First-principles data

When a Zn atom (neighbours O at 2.03, 2.06, 2.10, 2.13 and 2.22 Å; H at 1.83 Å; nearest metal Ga at 2.86 Å; 1.83 Å from the defect) at interstitial H (charge 0; as H on metal; nearest metals Zn at 1.7 Å, Zn at 1.8 Å, Ga at 2.9 Å, Zn at 3.4 Å and Zn at 3.5 Å) in melt-quenched amorphous InGaZnO4 (quench rate 3 K/ps) is calculated with LAK on r2SCAN geometries (remark: a learned potential made the glass; the isotropic part lacks core polarization; this form is never the stable one in HSE06), the A_iso(⁶⁷Zn) is -33.5 MHz, the smallest-magnitude principal component of the zinc-67 hyperfine interaction is -17.4 MHz, the zinc-67 principal hyperfine parameter A of intermediate magnitude is -39.1 MHz and the largest-magnitude principal value of the ⁶⁷Zn hyperfine tensor is -43.9 MHz.